Simulation summary

- wurtzite GaP [P63mc], on the lattice of AlP: revPBE+D3(BJ) C33 201.5 GPa, C44 39.46 GPa
- scandium aluminum oxide ScAl3O6 [R3]: DFT (PBE) C33 346.7 GPa, C44 107.5 GPa, polycrystalline Poisson's ratio ν (Hill average) 0.267, polycrystalline longitudinal elastic wave velocity vl 9.596 km/s, transverse elastic wave velocity in the polycrystal 5.409 km/s, θD^el 846.6 K
- scandium indium nitride Sc2InN3 [P-3m1]: r2SCAN meta-GGA C33 402.4 GPa, C44 108.1 GPa, polycrystalline Poisson's ratio ν (Hill average) 0.237, polycrystalline longitudinal elastic wave velocity vl 8.086 km/s, transverse elastic wave velocity in the polycrystal 4.749 km/s, θD^el 688.6 K
- CdZnSSe [R3m], on the lattice of HgZnSSe: DFT (PBE) C33 95.29 GPa, C44 18.50 GPa
- ZnGe2HfO5 [P3m1]: rVV10 C33 29.50 GPa, C44 2.89 GPa, polycrystalline Poisson's ratio ν (Hill average) 0.364
- zirconium niobium boride ZrNbB4 [P6/mmm], cell parameters taken from TiNbB4: DFT (PBEsol) C33 641.4 GPa, C44 350.1 GPa, polycrystalline Poisson's ratio ν (Hill average) 0.198, polycrystalline longitudinal elastic wave velocity vl 10.41 km/s, transverse elastic wave velocity in the polycrystal 6.392 km/s, θD^el 1020 K
- intermetallic TaNb2WRu2 [P4mm]: DFT (PBEsol) C33 392.7 GPa, C44 86.03 GPa, polycrystalline Poisson's ratio ν (Hill average) 0.356, polycrystalline longitudinal elastic wave velocity vl 5.297 km/s, transverse elastic wave velocity in the polycrystal 2.505 km/s, θD^el 334.1 K
- ordered CuAl0.5Ga0.5O2 [P-3m1]: DFT (PBEsol) C33 538.9 GPa, C44 33.46 GPa